Ni2GeP (space group Pbcm)
functional: DFT-r2SCAN
R at λ = 450 nm: 46 %
R at λ = 550 nm: 58 %
R at λ = 633 nm: 61 %
R at λ = 650 nm: 62 %

(H3O)ClO4 (space group P21/c)
functional: r2SCAN+rVV10
average QTAIM atomic volume of H: 1.3 Å3
average QTAIM atomic volume of Cl: 5.2 Å3
average QTAIM atomic volume of O: 15.7 Å3

KAgSO4 (space group P63)
functional: r2SCAN shifted to the HSE06 gap
optical absorption edge at 1 μm⁻¹ (direct transitions only): 5.30 eV
theoretical excess of the optical onset over the energy gap: 0.88 eV
optical absorption edge at 10 μm⁻¹ (direct transitions only): 6.49 eV
optical absorption coefficient for vertical transitions at a wavelength of 589 nm: 0.00 per μm
theoretical maximum power conversion efficiency of a 0.5 μm thick solar cell from direct absorption: 0.0 %

ScRhIn (space group P-62m)
functional: DFT-r2SCAN
optical dielectric constant (real part, 633 nm): 5.6
ε″(633 nm): 17

Ba2Zn3As2O2 (space group I4/mmm)
functional: DFT-HSE06
theoretical band gap: 1.07 eV

Ba2YZrO6 (space group C2/m)
functional: DFT-r2SCAN
calculated density: 5.75 g/cm3

BaZnO2 (space group P3121)
functional: DFT-r2SCAN
energy separation between the two highest valence bands: 0.00 eV

Cs2CO3 (space group Pnma)
functional: r2SCAN shifted to the HSE06 gap
refractive index along the a axis at 589 nm: 1.56
nb(589 nm): 1.64
n (E ∥ c, λ = 589 nm): 1.63

Cs2Cu2Si8O19 (space group P21/m)
functional: r2SCAN+U
EFG Vzz (Cu): -10.9 ×10²¹ V/m²
quadrupole asymmetry parameter for copper: 0.04
magnitude of the Cu quadrupole coupling constant: 58.1 MHz
highest Cu NQR frequency: 29.0 MHz

LiBi2PaO6 (space group P21/c)
functional: DFT-r2SCAN
average Li Bader charge: 0.91 e
average Bi Bader charge: 1.89 e
average Pa Bader charge: 2.96 e
average O Bader charge: -1.27 e

NaBrO4·H2O (space group C2/c)
functional: DFT-r2SCAN
elastic constant C11: 22.6 GPa
elastic constant C12: 13.7 GPa
elastic constant C13: 11.0 GPa
elastic constant C22: 33.6 GPa
elastic constant C23: 13.8 GPa
elastic constant C33: 28.1 GPa

LaMgRhGe2 (space group I-4m2)
functional: DFT-r2SCAN
G: 56.5 GPa
Young's modulus E: 142 GPa
Poisson ratio: 0.26
calculated density: 6.90 g/cm3
K: 99.6 GPa
universal anisotropy index (5G_V/GR + KV/KR − 6): 0.15